DFT results

r²SCAN-D4//PBE0-D3(BJ) predicts that the gas-phase reaction AlBr3(NMe3) → AlBr3 + NMe3 (remark: this method missed its lab check) has an enthalpy of bond dissociation at 298 K of 171.2 kJ mol⁻¹.
LAK + Landauer transport gives the fcc Ir(111) / D023 Al3Zr(114) junction (layers listed bottom to top, 28:3 commensurate supercell, up to 1.4% strain, close-packed directions misaligned by 13° between successive crystals) (remark: the same calculation in r2SCAN missed its lab check on sharp joins of pure metals; an idealized interface) a RA of 1.98 fΩ m², a mean electron reflectivity seen from the lower Ir of 85.0 %, a mean R for electrons entering the interface from the upper Al3Zr of 26.4 % and a Landauer conductance per unit cross-sectional area of 0.2806 ×10¹⁵ S/m².
transition-state theory with Eckart tunneling on ωB97M-V//ωB97X-D3(BJ) predicts that the gas-phase formation of SiH3Cl and AlH2Cl from SiH2Cl2 and AlH3 via ligand exchange (remark: not checked against measurements; overstated, as the saddle lies below the reactants) has a log₁₀ reaction probability per collision (100 °C, high-pressure limit) of -4.7, a log₁₀ reaction probability per collision (200 °C, high-pressure limit) of -4.6, a log₁₀ reaction probability per collision (300 °C, high-pressure limit) of -4.5 and a log₁₀ reaction probability per collision (400 °C, high-pressure limit) of -4.4.
HSE06 on r²SCAN geometries predicts that an O atom (bonded to 2 In and 2 Zn; 2.95 Å from the defect) at an O vacancy (charge 0; the missing O was bonded to 2 Ga and 1 Zn; nearest metals Ga at 1.4 Å, Ga at 1.7 Å, Zn at 2.0 Å, Zn at 3.0 Å and In at 3.2 Å) in amorphous In-Ga-Zn oxide (In:Ga:Zn = 2:1:2) (remark: such values missed their lab check; a learned potential made the glass) has a C_Q(¹⁷O) of -3.68 MHz.